Experimentally, TiSi (Pnma) has a density of 4.32 g/cm³ (orthorhombic, theoretical density). We ran derived from the RPA on the volume (on r2SCAN's orbitals) on B27 titanium monosilicide and found that its mass density ρ within the random phase approximation (RPA) is 4.24 g/cm^3. When Ga4SiO8 [C2/m] is calculated with derived from the RPA on the volume (on r2SCAN's orbitals), the mass density ρ within the random phase approximation (RPA) is 5.312 g/cm^3. When AuScO2 [P63/mmc] is calculated with derived from the RPA on the volume (on r2SCAN's orbitals), the mass density ρ within the random phase approximation (RPA) is 8.202 g/cm^3. We ran derived from the RPA on the volume (on r2SCAN's orbitals) on BeAl2SiN4 [Pc] and found that its mass density ρ within the random phase approximation (RPA) is 3.237 g/cm^3. When BaHgS2 (Pmc21) is measured, the density is 5.92 g/cm³ (measured density). We ran derived from the RPA on the volume (on r2SCAN's orbitals) on BaHgS2 [No. 26] and found that its mass density ρ within the random phase approximation (RPA) is 6.02 g/cm^3. We ran derived from the RPA on the volume (on r2SCAN's orbitals) on AgCdAlTe3 [Cm] and found that its mass density ρ within the random phase approximation (RPA) is 5.47 g/cm^3. When Ga2SnTe [No. 122] is calculated with derived from the RPA on the volume (on r2SCAN's orbitals), the mass density ρ within the random phase approximation (RPA) is 5.42 g/cm^3. We ran derived from the RPA on the volume (on r2SCAN's orbitals) on lithium tungstate(IV) and found that its mass density ρ within the random phase approximation (RPA) is 6.09 g/cm^3. When Mn3Al [No. 139] is calculated with derived from the RPA on the volume (on r2SCAN's orbitals), the mass density ρ within the random phase approximation (RPA) is 6.12 g/cm^3. We ran derived from the RPA on the volume (on r2SCAN's orbitals) on KLi2(OH)3 [Cmcm] and found that its mass density ρ within the random phase approximation (RPA) is 1.949 g/cm^3.